With PBE+D3(BJ), we obtain for Au$_2$Ga$_2$SSe$_3$ [#156] (remark: doubtful) a mean distance between the gold site and the 4 closest atoms of 2.628 Å.